Simulation summary

formula & symmetry & system & theory & remark & result \\
\hline
MnCo$_2$Sn & Fm$\bar{3}$m & nickel atom occupying a cobalt lattice site (Ni$_{Co}$), 1 of 16 replaced & LDA & doubtful: the average over energy may be far from the value at the Fermi level itself, and can even change the other way & spin polarisation of the electronic states near the Fermi level 8.37 % \\
MnPdTe$_4$ & - & (010) film, t$_{film}$ ≈ 8 Å, surface ∥ parent {11-20}_hex, Ni replacing the outermost Mn & PBEsol & - & spin polarisation of the electronic states near the Fermi level -1.48 %; max. atomic spin moment m$_s$ 2.812 μB \\